{"compound": "Ba2IrO6", "space_group": "Fm-3m", "system": "(1 1 0) face, 11.4 Å film", "method": "DFT (LDA)", "density of states within about 0.2 eV of the Fermi energy [states/eV per atom]": 0.709}
{"compound": "V6Fe7", "space_group": "R-3m", "system": "(10-11) face, 11.8 Å film", "method": "SOGGA", "remark": "doubtful", "work function Φ [eV]": 4.06}